Computed values

With PBE0, we obtain for Mg on Al's site next to a vacancy of O in rhombohedral LaAlO3 [R-3c] (remark: a level of Mg_Al–v_O may be missing) an ε(2+/+) − E$_{v}$ of 0.50 eV, an ε(+/0) − E$_{v}$ of 4.03 eV and an ε(0/−) − E$_{v}$ of 4.52 eV. Calculations on the O$_{i}$ defect in Ca$_{6}$SnO$_{8}$ [Fm-3m, No. 225] with r2SCAN with HSE06 band edges yield an ε(2+/+) − E$_{v}$ of 0.54 eV. Calculations on Nb on Ti's site in Al4TiO8 [C2/m] with r2SCAN with HSE06 band edges (remark: further charges may be stable) yield an ε(+/0) − E$_{v}$ of 3.36 eV and an E$_{c}$ − ε(+/0) of 0.81 eV. Calculations on the P$_{Si}$ defect in chalcopyrite CdSiSb$_{2}$ with DD-RSH-CAM (remark: further charges may be stable) yield an ε(+/−) − E$_{v}$ of 0.69 eV and an E$_{c}$ − ε(+/−) of 0.26 eV. Calculations on the V$_{Ti}$ defect in CaHfTi$_{2}$O$_{7}$ [P-1, No. 2] (Wyckoff 2i, at 0.08 0.48 0.25 in direct coordinates) with HSE06 yield an ε(+/0) − E$_{v}$ of 1.61 eV, an E$_{c}$ − ε(+/0) of 3.02 eV, an ε(0/−) − E$_{v}$ of 1.84 eV and an E$_{c}$ − ε(0/−) of 2.79 eV. Calculations on the Ru$_{Al}$ defect in amorphous AlN (arithmetic mean over sites) with HSE06 (remark: this method failed its lab check in oxides; a learned potential made the glass) yield an ε(3+/2+) − E$_{v}$ of 0.15 eV, an E$_{c}$ − ε(3+/2+) of 3.37 eV, an ε(3+/+) − E$_{v}$ of 0.25 eV and an E$_{c}$ − ε(3+/+) of 3.26 eV. With HSE06, we obtain for As on Se's site in HgIn4As4Se [R3m] an ε(0/−) − E$_{v}$ of 0.03 eV and an E$_{c}$ − ε(0/−) of 0.27 eV. With HSE06, we obtain for the V$_{Lu}$ defect in scheelite LuNbO$_{4}$ (remark: further charges may be stable) an ε(3+/2+) − E$_{v}$ of 0.39 eV and an ε(2+/+) − E$_{v}$ of 1.11 eV.